{"compound": "La2SnO2S3", "space_group": "Pnma, orthorhombic", "method": "r2SCAN+rVV10", "calculated density [g/cc]": 5.33, "energy relative to competing phases [meV/atom]": -32, "energy of cohesion [eV atom⁻¹]": 5.77, "observed": "La2SnO2S3 (orthorhombic): density 5.37 g/cm³ (single crystal, calculated from lattice parameters)"}
{"compound": "ScCl", "space_group": "Fm-3m, cubic", "system": "no spin", "method": "DFT (r2SCAN)", "ΔEf [eV atom⁻¹]": -1.07}
{"compound": "LiSnTe2", "space_group": "R-3m, rhombohedral", "method": "r2SCAN+rVV10", "net magnetic moment μ [μB per atom]": 0.00}
{"compound": "Sr5CaO6", "space_group": "C2/m", "system": "(131) surface", "method": "DFT (r2SCAN)", "remark": "on (131), next to O and Sr", "energy of dissociatively adsorbed H2 with adjacent fragments, using the r²SCAN functional [eV]": -0.10}
{"compound": "Li4MgAl", "space_group": "P3m1", "method": "r2SCAN+rVV10", "weighted surface energy of the Wulff shape [J/m2]": 0.76, "area fraction of the dominant facet family in the Wulff shape [%]": 24, "Wulff shape flatness": 1.16, "crystal elongation from the Wulff construction": 1, "equilibrium crystal shape (ECS) sphericity Ψ": 0.96, "formation energy ΔEf for a 5 nm crystallite [eV atom⁻¹]": 0.029}
{"compound": "Y3N2", "space_group": "R-3m", "system": "neutral N vacancy, N-rich", "method": "DFT (r2SCAN)", "formation energy E_f [eV]": 4.42}
{"compound": "Sc3SiSe2", "space_group": "C2/c, monoclinic", "method": "DFT (r2SCAN)", "net magnetic moment μ [μB per atom]": 0.00}
{"compound": "CuNiV4O12", "space_group": "C2", "method": "DFT (r2SCAN)", "direction-averaged CLTE at room temperature (full QHA with r2SCAN) [ppm/°C]": 4.0, "proportion of the positive part of the thermal expansion coefficient α at room temperature cancelled by phonons with Grüneisen parameter γ < 0, from the r2SCAN functional [%]": 26}
{"compound": "ScTi5N4(100) slab", "space_group": "C2/m, monoclinic", "method": "DFT (r2SCAN)", "γ_surf [J/m2]": 1.70}
{"compound": "Li2BaSiTe4", "space_group": "I-42m, tetragonal", "method": "hybrid DFT (HSE06)", "calculated direct gap Eg^dir [eV]": 1.41, "calculated density [g/cc]": 4.53, "energy relative to competing phases [meV/atom]": -26}
{"compound": "Ti2VC3(010) slab", "space_group": "Immm, orthorhombic", "method": "DFT (r2SCAN)", "workfunction [eV]": 4.11}
{"compound": "cubic antiperovskite Ca3SnO", "method": "hybrid DFT (HSE06)", "calculated direct gap Eg^dir [eV]": 0.37}
{"compound": "AgCrHfS4", "space_group": "Imma, orthorhombic", "method": "DFT (r2SCAN)", "shear modulus μ [GPa]": 28, "modulus of elasticity [GPa]": 75}
{"compound": "2H-NbTe2", "method": "r2SCAN+rVV10", "layer exfoliation energy [meV/Å²]": 22.11}
{"compound": "LuTiTaO6", "space_group": "Pna2_1, orthorhombic", "method": "TASK", "calculated difference between the minimum direct gap and the fundamental gap with the TASK functional [eV]": 0.00}
{"compound": "Ti3C2Sb(0001) slab", "space_group": "P6_3/mmc, hexagonal", "method": "PET-MAD, on structures that it relaxed and DFT didn't", "remark": "on (0001), next to Ti", "dissociative adsorption energy of H2 with fragments on neighboring sites, relaxed and evaluated with a machine-learned potential [eV]": -1.62}
{"compound": "Heusler Co2FeSi(110) slab", "system": "sites: 1", "method": "RPA, on RPBE's structures", "RPA adsorption energy of CH3 [eV]": 0.48}
{"compound": "BaNiSi2", "space_group": "Pmmn, orthorhombic", "method": "DFT (r2SCAN)", "shear modulus μ [GPa]": 31, "modulus of elasticity [GPa]": 81}
{"compound": "Ge3TeSe2", "space_group": "C2/m", "method": "r2SCAN+rVV10", "shear modulus μ [GPa]": 19, "modulus of elasticity [GPa]": 47}
{"compound": "In2AlN3(101) slab", "space_group": "I-4m2, tetragonal", "method": "r2SCAN+rVV10", "remark": "may be polar", "γ_surf [J/m2]": 2.26}
{"compound": "FeSi-type CrSi", "method": "DFT (r2SCAN)", "remark": "the magnetic order is undecided", "net magnetic moment μ [μB per atom]": 0.30}
{"compound": "scheelite-type BaMoO4", "method": "r2SCAN+rVV10", "calculated band gap [eV]": 4.49, "observed": "optical gap 4.47 eV (scheelite, powder, ball-milled 30 min at 850 rpm, crystallite size 27 nm, UV-Vis absorption)"}
{"compound": "LiBaN", "space_group": "Pnma", "method": "DFT (r2SCAN)", "calculated direct gap Eg^dir [eV]": 0.91}
{"compound": "BeAlH5", "space_group": "P2_1, monoclinic", "method": "DFT (r2SCAN)", "net magnetic moment μ [μB per atom]": 0.00}